First-principles data

With DFT (r2SCAN), we obtain for Ba$_3$La$_4$O$_{24}$SrV$_8$ [P4/mmm] a volume of 11.9 Å³ per atom.